Q: What does AFQMC on cohesion (against r2SCAN) give for KCuH2 (I-42d)?
A: The auxiliary-field quantum Monte Carlo correction to the cohesive energy is -0.08 eV atom⁻¹.

Q: What does r2SCAN give for BaPbWO5 (C2/m)?
A: The shear elastic modulus is 16.9 GPa and the Young modulus is 45 GPa.

Q: What does PBE give for Ta3VO6 (P6_3/mcm)?
A: The formation energy is -2.29 eV atom⁻¹.

Q: What does r2SCAN+U+rVV10 give for KVBr3 (Imma)?
A: The largest altermagnetic band splitting is 0.06 eV, the avg. altermagnetic splitting ΔE_avg is 0.009 eV and the energy by which the lowest altermagnetic ordering is favored over its best non-AM competitor is 3.9 meV per magnetic atom.

Q: What does r2SCAN give for NaBeBN2 (Pbcm)?
A: The calculated density is 2.18 g/cm^3, the energy above the convex hull of competing phases is -5 meV per atom and the cohesive energy (E_coh) is 5.17 eV atom⁻¹.

Task: estimate the r2SCAN result for HfMn6Ga6 (Amm2).
Answer: V/N 15.1 Å^3/atom

Q: What does PBE force theorem, mean field give for cubic perovskite SrCoO3 (Pm-3m) (transition: Curie)?
A: The TC (MFA, magnetic force theorem) is 566 K.

Task: estimate the r2SCAN+rVV10 result for ordered InTe0.5S0.5 (Cm).
Answer: compression modulus 23 GPa

Q: What does r2SCAN+rVV10 give for KSi2O4I (P2_1/m)?
A: The calculated density is 2.79 g/cm^3, the energy above the convex hull of competing phases is 53 meV per atom and the cohesive energy (E_coh) is 5.59 eV atom⁻¹.

Q: What does HSE06 give for alpha′-Ca(BH4)2 (I-42d)?
A: The V/N is 10.3 Å^3/atom.

Task: estimate the r2SCAN result for BaHg2Sn2 (I4/mmm).
Answer: formation energy -0.43 eV atom⁻¹

Task: estimate the r2SCAN result for Mn4Ni2In (P4/mmm).
Answer: total magnetic moment per atom 0.00 μB/atom